formula, symmetry, system, method, remark, result
corundum (alumina), -, "Au-on-Al substitution (Au_Al), energetically preferred configuration in each charge state", hybrid DFT (HSE06), the supercell may bias an open shell's anisotropy; not checked against measurements, "CTL (0/-1) referenced to the valence band edge, cell volume changed hydrostatically by -1.5% 3.761 eV; CTL (0/-1) referenced to the valence band edge, cell volume changed hydrostatically by +1.5% 3.634 eV; ε(0/-1) − E_VBM at -2% biaxial (001) strain 3.821 eV; ε(0/-1) − E_VBM at +2% biaxial (001) strain 3.364 eV; defect level E(0/-1) − E_v in the most stable orientation, uniaxially stressed along [100] to -1% strain 3.685 eV; defect level E(0/-1) − E_v in the most stable orientation, uniaxially stressed along [100] to +1% strain 3.603 eV"
β-Si3N4, P63/m, "Mg on Si's site next to interstitial O, in its lowest form at each charge", hybrid DFT (HSE06), the supercell may bias an open shell's anisotropy; not checked against measurements, "CTL (-1/-2) referenced to the valence band edge, cell volume changed hydrostatically by -1.5% 1.666 eV; CTL (-1/-2) referenced to the valence band edge, cell volume changed hydrostatically by +1.5% 1.715 eV; ε(-1/-2) − E_VBM at -2% biaxial (001) strain 1.514 eV; ε(-1/-2) − E_VBM at +2% biaxial (001) strain 1.866 eV; defect level E(-1/-2) − E_v in the most stable orientation, uniaxially stressed along [100] to -1% strain 1.603 eV; defect level E(-1/-2) − E_v in the most stable orientation, uniaxially stressed along [100] to +1% strain 1.657 eV"
ferroelectric orthorhombic hafnium oxide, -, "Mg-N pair (Mg_Hf–N_O), energetically preferred configuration in each charge state", hybrid DFT (HSE06), the supercell may bias an open shell's anisotropy; not checked against measurements, "CTL (+3/+2) referenced to the valence band edge, cell volume changed hydrostatically by -1.5% 1.178 eV; CTL (+3/+2) referenced to the valence band edge, cell volume changed hydrostatically by +1.5% 1.338 eV; ε(+3/+2) − E_VBM at -2% biaxial (001) strain 1.125 eV; ε(+3/+2) − E_VBM at +2% biaxial (001) strain 1.370 eV; (+3/+2) charge transition level above the VBM at -1% strain under uniaxial stress along [100] 1.211 eV; (+3/+2) charge transition level above the VBM at +1% strain under uniaxial stress along [100] 1.306 eV"
silicon, -, "B-Cr pair (B_Si–Crᵢ), energetically preferred configuration in each charge state", hybrid DFT (HSE06), -, "CTL (+1/0) referenced to the valence band edge, cell volume changed hydrostatically by -1.5% 0.088 eV; CTL (+1/0) referenced to the valence band edge, cell volume changed hydrostatically by +1.5% 0.093 eV; charge transition level ε(+1/0) relative to the VBM at -2% biaxial strain in the (001) plane, most favorable defect orientation 0.064 eV; defect level E(+1/0) − E_v in the most stable orientation, uniaxially stressed along [110] to -1% strain 0.034 eV; defect level E(+1/0) − E_v in the most stable orientation, uniaxially stressed along [110] to +1% strain 0.071 eV"